| crystal | space group | case | functional | remark | result | lab value |
|---|---|---|---|---|---|---|
| V2Re2S3Te5 | P3m1 | in the Mo2Re2S3Te5 lattice | HSE06 | - | density of states within about 0.4 eV of the Fermi level 0.298 states/eV per atom; spin polarisation near the Fermi level 38.32 % | - |
| YHf3N4 | P63/mmc | - | optB88-vdW | - | formation energy -2.2 eV per atom | - |
| Y6In2O | Fm-3m | - | r2SCAN | - | volume 25 Å³ per atom | - |
| Nb2V3N5 | P-6m2 | - | r2SCAN | - | volume 10 Å³ per atom | - |
| Co2RuNi2Al5 | P4mm | under uniaxial strain of -3% in the [001] direction | SevenNet-l3i5 (machine-learned potential) | - | volume 12 Å³ per atom | - |
| C4H5NO4S | P-1 | under biaxial strain of -1% in the (100) plane | rVV10 | - | theoretical band gap 3.4 eV | - |
| YPt5As | P4/mmm | - | PBEsol | - | lowest optical phonon at the zone centre (negative if imaginary) 81.79 cm⁻¹ | - |
| Ruddlesden-Popper Ba2ZrO4 | - | under uniaxial strain of +1% in the [001] direction | HSEsol | - | theoretical band gap 4.6 eV | - |
| ThCr2Si2-type BaCu2S2 | - | ε = +1.5% along [110], all other strain components zero | r2SCAN | - | theoretical smallest direct gap 0.756 eV | unstrained BaCu2S2 (α, Pnma): band gap = 2.3 eV |
| SrPtSbAs | Pm | - | PBEsol | - | density of states within about 0.4 eV of the Fermi level 0.353 states/eV per atom | - |
| TiSi4C5 | R3m | under uniaxial strain of +1% in the [1-100] direction | r2SCAN | - | lattice constant c 38.52 Å; density 3.341 g/cm³; mean distance to the nearest neighbour 1.900 Å; shortest distance from Si to its first shell of neighbours 1.858 Å; longest distance from Si to its first shell of neighbours 1.919 Å; mean transverse strain -0.173 % | - |
| AgCd2AlSe4 | P1 | P1-type order, 58% pairs of dissimilar atoms | r2SCAN | - | energy relative to the Cm order -11.26 meV/atom | - |
| BaCr2O5 | Pmmn | +4.5% uniaxial strain along [001] | HSE06 | - | volume 15 Å³ per atom | - |
| Rh4CoNiAl6 | C2/m | - | r2SCAN | - | volume 13 Å³ per atom | - |
| Cs2HAuCl6 | I4/mmm | - | PBEsol | - | mean electron effective mass 1.37 electron masses | - |
| Ga4AlInN6 | Cmmm | -1.6% uniaxial strain along [001] | GW (G₀W₀@r2SCAN) | - | theoretical band gap 1.4 eV | - |
| Ni6PtPd | Fm-3m | - | r2SCAN | - | volume 12 Å³ per atom | - |
| CsRbCaFeH6 | P3m1 | - | r2SCAN | - | theoretical smallest direct gap 0.864 eV | - |
| BeZn3SSe3 | Cm | - | r2SCAN | - | formation energy -0.9 eV per atom | - |
| Ru9Pt | P-6m2 | sheared by +5.4% between the [1-100] and [11-20] axes | r2SCAN | - | mean distance to the nearest neighbour 2.616 Å; shortest distance from Pt to its first shell of neighbours 2.652 Å; longest distance from Pt to its first shell of neighbours 2.787 Å | - |
| HfPdCoGa | F-43m | - | WC | - | density of states within about 0.2 eV of the Fermi level 0.755 states/eV per atom; mean Fermi velocity 3.406 10⁵ m/s; spin polarisation near the Fermi level -15.84 %; largest spin moment on one atom 0.447 μB | - |
| BaMg2Ge2 | I4/mmm | - | PET-OMat-S (machine-learned potential) | - | formation energy -0.5 eV per atom | - |
| CuGeF4 | C2/c | - | PBEsol | - | density 4.499 g/cm³; mean distance to the nearest neighbour 1.945 Å; lattice constant a 7.107 Å; lattice constant b 11.17 Å; lattice constant c 5.088 Å; β of the conventional cell 129.1 ° | - |
| In3Ga4Sb4As3 | R3m | +2.4% biaxial strain in the (0001) plane | PBEsol | - | volume 30 Å³ per atom | - |
| Ge2TiTe4 | C2/m | - | r2SCAN | - | volume 29 Å³ per atom | - |
| Nb4Ti4Ru4Al3Ga | P-43m | - | PBEsol | - | net magnetic moment 0.4 μB per atom | - |
| Sc5Co4Pb | P4/mmm | - | r2SCAN | - | density of states within about 0.2 eV of the Fermi level 0.406 states/eV per atom; spin polarisation near the Fermi level 20.64 %; largest spin moment on one atom 1.237 μB | - |
| Au3VO4 | I-42m | - | r2SCAN | - | density 9.485 g/cm³; mean distance to the nearest neighbour 1.959 Å; lattice constant a 4.898 Å; lattice constant c 10.30 Å; mean distance from the Au site to its 4 nearest neighbours 2.333 Å | - |
| Fe2WCSn | P4/mmm | under biaxial strain of -2% in the (001) plane | LDA | doubtful | magnetocrystalline anisotropy (positive for an easy axis) -0.057 meV/atom; magnetocrystalline anisotropy per volume (positive for an easy axis) -0.774 MJ/m³; orbital moment of the most magnetic element 0.049 μB; energy relative to the unstrained cell 12.38 meV/atom; mean in-plane stress, positive in tension -8.661 GPa | - |
| MgZn5Se6 | R3 | - | r2SCAN | - | mean electron effective mass 0.14 electron masses | - |
| Sc5SnSe4 | I4/m | - | PET-OMat-S (machine-learned potential) | - | formation energy -1.4 eV per atom | - |
| LuNiSi | I41md | - | r2SCAN | - | lowest optical phonon at the zone centre (negative if imaginary) 80.88 cm⁻¹ | - |